Computed values

We ran MACE-MPA-0+D3(BJ) (machine-learned potential) on orthorhombic Ba4AsBr5 (space group Immm) (remark: without LO-TO splitting) and found that its highest optical phonon frequency at Γ is 139 cm⁻¹.
We ran rVV10 on Ga substituting for Al in Cu3AlTe4 (space group P-43m) (1 in 4) (remark: doubtful: it includes the strain energy of another functional's geometry) and found that its substitutional energy is 0.60 eV.
We ran DFT-PBEsol on PbCdSn2Se3S (space group Cm) and found that its G$_H$ is 23.73 GPa, its Hill Young's modulus E$_H$ is 62.50 GPa, its Γ-point frequency of the computational cell's topmost phonon branch is 193.5 cm⁻¹, its VRH Poisson's ratio is 0.317, its polycrystalline longitudinal elastic wave velocity v$_l$ is 3.616 km/s and its polycrystalline shear wave velocity is 1.872 km/s.
When a neutral S vacancy (site 8 of 8) in Ta2NbWS8 (space group P3m1) (48-atom cell, from the pure elements) is calculated with DFT-HSE06 (remark: doubtful: it includes the strain energy of another functional's geometry), the E$_f$ is 3.60 eV.
When Zr$_2$V$_2$MoIr (space group Cmcm) is calculated with DFT-PBEsol, the volume per atom is 16.5 Å³/atom.
When ZrHgS$_2$ (space group C2/c) is calculated with DFT-PBEsol, the volume per atom is 24.7 Å³/atom.
We ran DFT-r2SCAN on the (11-20) surface of Ni2CuAl5 (space group R3m) (5.6 Å film) and found that its WF is 4.34 eV.
When Ga$_{In}^{×}$ (site 1 of 2) in In$_2$Ga$_3$Al$_3$Sb$_8$ (space group P1) (32-atom supercell) is calculated with DFT-PBEsol, the computed ε(lowest unoccupied) − ε(highest occupied) is 0.114 eV.
We ran DFT-HSE06 on the (0 1 0) facet of In$_2$Ga$_2$P$_3$As (space group Cm) (t$_{film}$ = 4.0 Å) and found that its ionization energy is 6.05 eV.
When ordered Sn$_{0.0625}$Si$_{0.9375}$ (space group Cm) is calculated with DFT-r2SCAN, the unit-cell edge length a is 6.742 Å, the cell length b is 3.893 Å and the c is 25.59 Å.
We ran DFT-HSE06 on the (1 1 0) facet of AuAl$_8$ (space group I4/mmm) (t$_{film}$ = 12.0 Å) (remark: doubtful: it includes the strain energy of another functional's geometry) and found that its γ$_{surf}$ is 1.00 J/m².
We ran DFT-PBEsol on the (1 0 0) facet of BaMg$_2$Sn$_2$ (space group P4/nmm) (t$_{film}$ = 4.9 Å) and found that its WF is 3.26 eV.
When Sc$_{Ti}^{×}$ in Sc$_3$Ti$_2$TaN$_6$ (space group C2/m) (vs. pure elements, 36 atoms/cell) is calculated with DFT-HSE06 (remark: doubtful: it includes the strain energy of another functional's geometry), the E$_f$ is -0.62 eV.
When Ca$_{Sr}$ in SrAuAg (space group Pnma) (substitution level 1/8) is calculated with DFT-PBEsol, the substitutional energy is 0.05 eV.
We ran DFT-r2SCAN on a neutral In-on-Ga antisite (site 4 of 5) in InGa5Al2P8 (space group Pm) (32-atom cell) and found that its mean outward NN displacement Δr around the defect is 0.122 Å and its maximum host-atom displacement Δr$_{max}$ is 0.143 Å.
When Va$_{As}^{×}$ (site 4 of 4) in InGa$_5$P$_2$As$_4$ (space group Cm) (36-atom supercell) is calculated with mTASK, the computed maximum bandgap in the neighbourhood of the Fermi energy is 0.575 eV and the computed ε(lowest unoccupied) − ε(highest occupied) is 0.000 eV.